r2SCAN + SOC run on SrSn2F6 in C2/c finished: energy separation of the spin-split valence bands = 0.00 meV, valence-band linear Rashba/Dresselhaus spin-splitting coefficient = 0.00 eV Å, spin-orbit-induced spin splitting in the conduction band = 0.00 meV, conduction-band spin-splitting constant α = 0.00 eV Å
r2SCAN + SOC run on ZrSnO3 in R-3 finished: energy separation of the spin-split valence bands = 0.00 meV, valence-band linear Rashba/Dresselhaus spin-splitting coefficient = 0.00 eV Å, spin-orbit-induced spin splitting in the conduction band = 0.00 meV, conduction-band spin-splitting constant α = 0.00 eV Å
r2SCAN + SOC run on Li2HgGeF8 in C2/m finished: energy separation of the spin-split valence bands = 0.00 meV, valence-band linear Rashba/Dresselhaus spin-splitting coefficient = 0.00 eV Å, spin-orbit-induced spin splitting in the conduction band = 0.00 meV, conduction-band spin-splitting constant α = 0.00 eV Å
r2SCAN + SOC run on C8H20Cl3NPd in Immm finished: energy separation of the spin-split valence bands = 0.00 meV, valence-band linear Rashba/Dresselhaus spin-splitting coefficient = 0.00 eV Å, spin-orbit-induced spin splitting in the conduction band = 0.00 meV, conduction-band spin-splitting constant α = 0.00 eV Å
r2SCAN + SOC run on Tl2ThU3O12 in R-3m finished: energy separation of the spin-split valence bands = 0.00 meV, valence-band linear Rashba/Dresselhaus spin-splitting coefficient = 0.00 eV Å, spin-orbit-induced spin splitting in the conduction band = 0.00 meV, conduction-band spin-splitting constant α = 0.00 eV Å
r2SCAN + SOC run on Cs3BeCl5 in I4/mcm finished: energy separation of the spin-split valence bands = 0.00 meV, valence-band linear Rashba/Dresselhaus spin-splitting coefficient = 0.00 eV Å, spin-orbit-induced spin splitting in the conduction band = 0.00 meV, conduction-band spin-splitting constant α = 0.00 eV Å
r2SCAN + SOC run on Tl2MgO4 in Imma finished: energy separation of the spin-split valence bands = 0.00 meV, valence-band linear Rashba/Dresselhaus spin-splitting coefficient = 0.00 eV Å, spin-orbit-induced spin splitting in the conduction band = 0.00 meV, conduction-band spin-splitting constant α = 0.00 eV Å
r2SCAN + SOC run on C12H13Cl3N4O in P-1 finished: energy separation of the spin-split valence bands = 0.00 meV, valence-band linear Rashba/Dresselhaus spin-splitting coefficient = 0.00 eV Å, spin-orbit-induced spin splitting in the conduction band = 0.00 meV, conduction-band spin-splitting constant α = 0.00 eV Å
r2SCAN + SOC run on RbIF6 in R-3 finished: energy separation of the spin-split valence bands = 0.00 meV, valence-band linear Rashba/Dresselhaus spin-splitting coefficient = 0.00 eV Å, spin-orbit-induced spin splitting in the conduction band = 0.00 meV, conduction-band spin-splitting constant α = 0.00 eV Å
r2SCAN + SOC run on BaZnS2 in Pnma finished: energy separation of the spin-split valence bands = 0.00 meV, valence-band linear Rashba/Dresselhaus spin-splitting coefficient = 0.00 eV Å, spin-orbit-induced spin splitting in the conduction band = 0.00 meV, conduction-band spin-splitting constant α = 0.00 eV Å
r2SCAN + SOC run on Bi4CoAl7O18 in P2 finished: energy separation of the spin-split valence bands = 24 meV, valence-band linear Rashba/Dresselhaus spin-splitting coefficient = 0.10 eV Å, spin-orbit-induced spin splitting in the conduction band = 8 meV, conduction-band spin-splitting constant α = 0.14 eV Å
r2SCAN + SOC run on K2LaBiS4 in P2/m finished: energy separation of the spin-split valence bands = 0.00 meV, valence-band linear Rashba/Dresselhaus spin-splitting coefficient = 0.00 eV Å, spin-orbit-induced spin splitting in the conduction band = 0.00 meV, conduction-band spin-splitting constant α = 0.00 eV Å
r2SCAN + SOC run on KCdAuS2 in P2/c finished: energy separation of the spin-split valence bands = 0.00 meV, valence-band linear Rashba/Dresselhaus spin-splitting coefficient = 0.00 eV Å, spin-orbit-induced spin splitting in the conduction band = 0.00 meV, conduction-band spin-splitting constant α = 0.00 eV Å
r2SCAN + SOC run on C10H6N6O3 in P-1 finished: energy separation of the spin-split valence bands = 0.00 meV, valence-band linear Rashba/Dresselhaus spin-splitting coefficient = 0.00 eV Å, spin-orbit-induced spin splitting in the conduction band = 0.00 meV, conduction-band spin-splitting constant α = 0.00 eV Å
r2SCAN + SOC run on VO(AsO4) in Pna2_1 finished: energy separation of the spin-split valence bands = 1 meV, spin-orbit-induced spin splitting in the conduction band = 0.00 meV
r2SCAN + SOC run on PdCl4 in C2/c finished: energy separation of the spin-split valence bands = 0.00 meV, valence-band linear Rashba/Dresselhaus spin-splitting coefficient = 0.00 eV Å, spin-orbit-induced spin splitting in the conduction band = 0.00 meV, conduction-band spin-splitting constant α = 0.00 eV Å
r2SCAN + SOC run on CsYGeS4 in P2_1/m finished: energy separation of the spin-split valence bands = 0.00 meV, valence-band linear Rashba/Dresselhaus spin-splitting coefficient = 0.00 eV Å, spin-orbit-induced spin splitting in the conduction band = 0.00 meV, conduction-band spin-splitting constant α = 0.00 eV Å
r2SCAN + SOC run on Cs2AgScCl6 in Fm-3m finished: energy separation of the spin-split valence bands = 0.00 meV, valence-band linear Rashba/Dresselhaus spin-splitting coefficient = 0.00 eV Å, spin-orbit-induced spin splitting in the conduction band = 0.00 meV, conduction-band spin-splitting constant α = 0.00 eV Å
r2SCAN + SOC run on La2WO6 in P212121 finished: energy separation of the spin-split valence bands = 0.00 meV, valence-band linear Rashba/Dresselhaus spin-splitting coefficient = 0.05 eV Å, spin-orbit-induced spin splitting in the conduction band = 0.00 meV
r2SCAN + SOC run on Na2Ag2CdCl6 in C2/m finished: energy separation of the spin-split valence bands = 0.00 meV, valence-band linear Rashba/Dresselhaus spin-splitting coefficient = 0.00 eV Å, spin-orbit-induced spin splitting in the conduction band = 0.00 meV, conduction-band spin-splitting constant α = 0.00 eV Å
r2SCAN + SOC run on Na2Sc2ThTe6 in C2/m finished: energy separation of the spin-split valence bands = 0.00 meV, valence-band linear Rashba/Dresselhaus spin-splitting coefficient = 0.00 eV Å, spin-orbit-induced spin splitting in the conduction band = 0.00 meV, conduction-band spin-splitting constant α = 0.00 eV Å
r2SCAN + SOC run on Fr4IBr3 in Cmmm finished: energy separation of the spin-split valence bands = 0.00 meV, valence-band linear Rashba/Dresselhaus spin-splitting coefficient = 0.00 eV Å, spin-orbit-induced spin splitting in the conduction band = 0.00 meV, conduction-band spin-splitting constant α = 0.00 eV Å
r2SCAN + SOC run on Ag2MgSnSe4 in I-42m finished: energy separation of the spin-split valence bands = 0.00 meV, valence-band linear Rashba/Dresselhaus spin-splitting coefficient = 0.05 eV Å, spin-orbit-induced spin splitting in the conduction band = 0.00 meV, conduction-band spin-splitting constant α = 0.19 eV Å
r2SCAN + SOC run on NbIrSe4 in Cm finished: energy separation of the spin-split valence bands = 130 meV, spin-orbit-induced spin splitting in the conduction band = 4 meV, conduction-band spin-splitting constant α = 0.23 eV Å